[transition-state theory on optB88-vdW//r2SCAN+rVV10] clean Ru(0001) surface, reaction Ru(EtCp)2 → C14H17Ru* + H* (by C-H scission; Ru(EtCp)2 = bis(ethylcyclopentadienyl)ruthenium) at a full inhibitor layer of benzenethiol (bound by PhSH → C6H5* + S* + ½ H2; 1.9 per nm²), surface cell area 1.57 nm², p = 10 Pa (remark: not checked against measurements; an unconfirmed saddle; the inhibitors move aside, over an unknown barrier; with estimated vibrations): Arrhenius activation energy referenced to the adsorbed state at 250 °C = 2.54 eV, log10 k_fwd (k_fwd in s⁻¹, adsorbed reactant) at 250 °C = -11.7, lg(k_rev/s⁻¹), T = 250 °C = -0.9, log10 of the fraction of impinging molecules that react at 250 °C = -21.2
[transition-state theory on r2SCAN+rVV10] clean Pt(111) surface, reaction RuO4 → RuO3* + O*, surface cell area 1.07 nm², p = 10 Pa (remark: this method missed its lab check on sticking probabilities; a structure isn't fully relaxed): Arrhenius activation energy referenced to the adsorbed state at 250 °C = 0.59 eV, log10 of the pre-exponential factor for the reaction from the adsorbed state in s⁻¹ at 250 °C = 12.4, log10 k_fwd (k_fwd in s⁻¹, adsorbed reactant) at 250 °C = 6.6
[transition-state theory on r2SCAN+rVV10] pristine TiN(100), reaction Ru(EtCp)2 → C14H17Ru* + H* (by C-H scission, on the surface's metal atoms; Ru(EtCp)2 = bis(ethylcyclopentadienyl)ruthenium) at a full inhibitor layer of butylamine (bound by BuNH2 → C4H10N* + ½ H2; 5.6 per nm²), surface cell area 1.78 nm², p = 10 Pa (remark: not checked against measurements; a higher saddle may lie on the way; from a constrained structure, not a true saddle; its electronic state is in doubt; other bonds change too; with estimated vibrations): Arrhenius activation energy referenced to the adsorbed state at 250 °C = 2.61 eV, log10 of the pre-exponential factor for the reaction from the adsorbed state in s⁻¹ at 250 °C = 13.5, log10 k_fwd (k_fwd in s⁻¹, adsorbed reactant) at 250 °C = -11.6
[transition-state theory on optB88-vdW//r2SCAN+rVV10] clean Cu(110) surface, reaction Hf(NMe2)4 → C8H23HfN4* + H* (by C-H scission; Hf(NMe2)4 = tetrakis(dimethylamido)hafnium) at a full inhibitor layer of butanethiol (bound by BuSH → C4H9S* + ½ H2; 5.6 per nm²), less one molecule per cell,, surface cell area 1.08 nm², p = 10 Pa (remark: not checked against measurements; the inhibitors move aside, over an unknown barrier; with estimated vibrations): Arrhenius activation energy referenced to the adsorbed state at 250 °C = 2.06 eV, log10 k_fwd (k_fwd in s⁻¹, adsorbed reactant) at 250 °C = -10.0, log10 of the fraction of impinging molecules that react at 250 °C = -20.3
[transition-state theory on rev-vdW-DF2//r2SCAN+rVV10] amorphous WO3 with 4.1 OH/nm² (model of the native oxide on W), reaction Mo(C6H6)2 → Mo(C6H6)* + C6H6, surface cell area 1.46 nm², p = 10 Pa (remark: this method missed its lab check on sticking probabilities; a lower path may exist; an electron probably moves on adsorption; an upper limit; from a constrained structure, not a true saddle; may be too low, as electrons probably enter the slab's coarsely sampled conduction band; one patch of a glass that a learned potential made; the adsorbed molecule is an ion; with estimated vibrations): Arrhenius activation energy referenced to the adsorbed state at 250 °C = 1.07 eV, log10 k_fwd (k_fwd in s⁻¹, adsorbed reactant) at 250 °C = 2.1
[transition-state theory on rev-vdW-DF2//r2SCAN+rVV10] a-SiO2 (4.1 OH/nm²), reaction O-H* + InCp → O-In* + CpH (InCp = (cyclopentadienyl)indium) at a full inhibitor layer of (dimethylamino)trimethylsilane (bound by SiMe3(NMe2) + H* → SiC3H9* + C2H7N; 2.8 per nm²), surface cell area 1.45 nm², p = 10 Pa (remark: not checked against measurements; one patch of a glass that a learned potential made; the slab has a lower form; with estimated vibrations): Arrhenius activation energy referenced to the adsorbed state at 250 °C = 1.46 eV, log10 k_fwd (k_fwd in s⁻¹, adsorbed reactant) at 250 °C = -0.9, lg(k_rev/s⁻¹), T = 250 °C = 1.4, log10 of the fraction of impinging molecules that react at 250 °C = -14.5
[transition-state theory on rev-vdW-DF2//r2SCAN+rVV10] a-Al2O3 (7.2 OH/nm²), reaction [C5H7O2]* + HfCl4 → Cl* + [C5H7O2]HfCl3* at a full inhibitor layer of acetylacetone (enol) (bound by Hacac + OH* → C5H7O2* + H2O; 3.6 per nm²), surface cell area 1.11 nm², p = 10 Pa (remark: not checked against measurements; an unconfirmed saddle; one patch of a glass that a learned potential made; the slab has a lower form; with estimated vibrations): Arrhenius activation energy referenced to the adsorbed state at 250 °C = 1.39 eV, log10 k_fwd (k_fwd in s⁻¹, adsorbed reactant) at 250 °C = -0.3, log10 of the fraction of impinging molecules that react at 250 °C = -4.4
[transition-state theory on rev-vdW-DF2//r2SCAN+rVV10] clean W(110) surface, reaction Ru(tmm)(CO)3 → C7H5O3Ru* + H* (by C-H scission; Ru(tmm)(CO)3 = tricarbonyl(trimethylenemethane)ruthenium) at a full inhibitor layer of pyridine (bound by pyridine → C5H4N* + ½ H2; 4.7 per nm²), surface cell area 1.48 nm², p = 10 Pa (remark: not checked against measurements; from a constrained structure, not a true saddle; the inhibitors move aside, over an unknown barrier; the top may be a constrained point on the way into the layer; with estimated vibrations): Arrhenius activation energy referenced to the adsorbed state at 250 °C = 2.55 eV, log10 k_fwd (k_fwd in s⁻¹, adsorbed reactant) at 250 °C = -14.1, lg(k_rev/s⁻¹), T = 250 °C = 3.2, log10 of the fraction of impinging molecules that react at 250 °C = -28.9
[transition-state theory on HSE06-D3(BJ)//r2SCAN+rVV10] a-HfO2 (6.7 OH/nm²), reaction O-H* + HfCp2Me2 → O-Hf(C5H5)2Me* + CH4 (HfCp2Me2 = bis(cyclopentadienyl)dimethylhafnium) at a full inhibitor layer of trimethoxy(propyl)silane (bound by Si(nPr)(OMe)3 + H* → SiC5H13O2* + CH4O; 2.5 per nm²), less one molecule per cell,, surface cell area 1.19 nm², p = 10 Pa (remark: not checked against measurements; one patch of a glass that a learned potential made; with estimated vibrations): Arrhenius activation energy referenced to the adsorbed state at 250 °C = 1.46 eV, log10 k_fwd (k_fwd in s⁻¹, adsorbed reactant) at 250 °C = -2.6, lg(k_rev/s⁻¹), T = 250 °C = -8.3, log10 of the fraction of impinging molecules that react at 250 °C = -10.5
[transition-state theory on optB88-vdW//r2SCAN+rVV10] bare Mo(110), reaction ZnEt2 → C4H9Zn* + H* (by C-H scission; ZnEt2 = diethylzinc), 1.12 nm² cell, gas at 10 Pa (remark: r2SCAN+rVV10 missed its lab check on sticking probabilities; with estimated vibrations): Arrhenius activation energy referenced to the adsorbed state at 250 °C = 0.18 eV, log10 k_fwd (k_fwd in s⁻¹, adsorbed reactant) at 250 °C = 11.6, log10 of the fraction of impinging molecules that react at 250 °C = 0.0
[transition-state theory on optB88-vdW//r2SCAN+rVV10] amorphous Si3N4 with 4.3 NH2 and 4.3 NH per nm², reaction C6H5S* + H2 → PhSH + H* at a full inhibitor layer of benzenethiol (bound by PhSH + NH2* → C6H5S* + NH3; 3.4 per nm²), 1.16 nm² cell, gas at 10 Pa (remark: r2SCAN+rVV10 missed its lab check on layers' densities and losses; its edge-sharing tetrahedra may be unusually reactive; one patch of a glass that a learned potential made; the slab has a lower form): Arrhenius activation energy referenced to the adsorbed state at 250 °C = 2.16 eV, log10 k_fwd (k_fwd in s⁻¹, adsorbed reactant) at 250 °C = -10.3, lg(k_rev/s⁻¹), T = 250 °C = -5.2, E_a for desorption of the gaseous product (Arrhenius, 250 °C) = 0.84 eV, log10 of the desorption rate constant of the gaseous product in s⁻¹ at 250 °C = 8.7, log10 of the fraction of impinging molecules that react at 250 °C = -22.9
[transition-state theory on r2SCAN+rVV10] Cu2O(100) with 5.6 bridging OH per nm² (a model of copper's native oxide), reaction HfCl4 → HfCl3* + Cl* at a full inhibitor layer of (dimethylamino)trimethylsilane (bound by SiMe3(NMe2) + H* → SiC3H9* + C2H7N; 2.8 per nm²), 1.43 nm² cell, gas at 10 Pa (remark: not checked against measurements; with estimated vibrations): Arrhenius activation energy referenced to the adsorbed state at 250 °C = 0.86 eV, log10 of the pre-exponential factor for the reaction from the adsorbed state in s⁻¹ at 250 °C = 11.0, log10 k_fwd (k_fwd in s⁻¹, adsorbed reactant) at 250 °C = 2.7, log10 of the fraction of impinging molecules that react at 250 °C = -11.5
[transition-state theory on rev-vdW-DF2//r2SCAN+rVV10] clean Co(0001) surface, reaction Hf(NMe2)4 → C8H23HfN4* + H* (by C-H scission; Hf(NMe2)4 = tetrakis(dimethylamido)hafnium) at a full inhibitor layer of ethanol (bound by EtOH → C2H5O* + ½ H2; 5.4 per nm²), less one molecule per cell,, surface cell area 1.47 nm², p = 10 Pa (remark: not checked against measurements; the reference layer relaxed to a lower form; with estimated vibrations): Arrhenius activation energy referenced to the adsorbed state at 250 °C = 1.33 eV, log10 k_fwd (k_fwd in s⁻¹, adsorbed reactant) at 250 °C = -2.9, lg(k_rev/s⁻¹), T = 250 °C = 7.7, log10 of the fraction of impinging molecules that react at 250 °C = -17.8
[transition-state theory on HSE06-D3(BJ)//r2SCAN+rVV10] a-InGaZnO4 (6.9 OH/nm²), reaction [C4H9S]* + Hf(NMe2)4 → NMe2* + [C4H9S]Hf(NMe2)3 (Hf(NMe2)4 = tetrakis(dimethylamido)hafnium) at a full inhibitor layer of butanethiol (bound by BuSH + OH* → C4H9S* + H2O; 5.2 per nm²), surface cell area 1.16 nm², p = 10 Pa (remark: not checked against measurements; a higher saddle may lie on the way; from a constrained structure, not a true saddle; one patch of a glass that a learned potential made; the slab has a lower form; with estimated vibrations): Arrhenius activation energy referenced to the adsorbed state at 250 °C = 2.58 eV, log10 k_fwd (k_fwd in s⁻¹, adsorbed reactant) at 250 °C = -15.3, lg(k_rev/s⁻¹), T = 250 °C = -1.6, log10 of the fraction of impinging molecules that react at 250 °C = -28.4
[transition-state theory on optB88-vdW//r2SCAN+rVV10] AlN(0001), with NH2 on three in four of the top Al atoms and NH3 on the rest, carrying the product of Ru(tmm)(CO)3 → Ru(tmm)(CO)2* + CO, reaction Ru(tmm)(CO)2* + H2 → Ru(tmm)(CO)2(H2) (which leaves the surface), surface cell area 1.00 nm², p = 10 Pa (remark: not checked against measurements; the polar slab has an unscreened field; the precursor's own reaction is doubtful): Arrhenius activation energy referenced to the adsorbed state at 250 °C = 0.79 eV, log10 k_fwd (k_fwd in s⁻¹, adsorbed reactant) at 250 °C = 4.3, lg(k_rev/s⁻¹), T = 250 °C = 7.7, log10 of the desorption rate constant of the gaseous product in s⁻¹ at 250 °C = 12.6, log10 of the fraction of impinging molecules that react at 250 °C = -7.7
[transition-state theory on rev-vdW-DF2//r2SCAN+rVV10] a-TiO2 surface (4.1 OH·nm⁻²) after conversion of Mo(CO)6 to Mo(CO)5* with CO evolution, reaction Mo(CO)5* + H2 → Mo(CO)5(H2) (which leaves the surface), surface cell area 1.46 nm², p = 10 Pa (remark: not checked against measurements; one patch of a glass that a learned potential made): Arrhenius activation energy referenced to the adsorbed state at 250 °C = 0.70 eV, log10 k_fwd (k_fwd in s⁻¹, adsorbed reactant) at 250 °C = 4.6, lg(k_rev/s⁻¹), T = 250 °C = 8.5, log10 of the fraction of impinging molecules that react at 250 °C = -8.1